{"compound": "C18H10Cl2O2Se2", "space_group": "P-1, No. 2", "system": "pressure: 4 GPa", "method": "HSE06+D3", "remark": "doubtful", "mean electron effective mass [m_e]": 4.30}
{"compound": "silver thiogallate", "space_group": "R3m, No. 160", "method": "DFT (PBEsol)", "mean electron effective mass [m_e]": 0.31}